{"compound": "amorphous In-Zn oxide (In:Zn = 1:2)", "system": "O atom (bonded to 2 In and 1 Zn; 2.78 Å from the defect) at an O vacancy (charge 0; the missing O was bonded to 2 In and 1 Zn; nearest metals Zn at 1.6 Å, In at 1.7 Å, In at 1.8 Å, In at 3.3 Å and Zn at 3.6 Å)", "method": "r²SCAN", "remark": "not checked against measurements; a learned potential made the glass; with the core hole its sign may differ", "initial-state O 1s binding-energy shift (relative to its element's mean in the defect-free film) [eV]": 0.03, "initial-state O 1s binding-energy shift (relative to the same atom without the defect) [eV]": 0.18}
{"compound": "amorphous oxide with a metal composition of In:Ga:Zn = 5:1:6", "system": "O atom (bonded to 1 In, 1 Ga and 1 Zn; 2.91 Å from the defect) at an O vacancy holding one H (charge -1; as H on metal; the missing O was bonded to 4 Zn; nearest metals Zn at 1.8 Å, Zn at 1.9 Å, Zn at 2.1 Å, Zn at 2.1 Å and Ga at 3.5 Å)", "method": "r²SCAN", "remark": "not checked against measurements; a learned potential made the glass; it may ionize in a larger cell; metals trap two of the electrons, and in HSE06 such forms are almost never as stable as charge +1; without the cell's charged background, about 0.2 eV higher per unit of positive charge; with the core hole its sign may differ", "initial-state O 1s binding-energy shift (relative to its element's mean in the defect-free film) [eV]": 0.44, "initial-state O 1s binding-energy shift (relative to the same atom without the defect) [eV]": 0.00}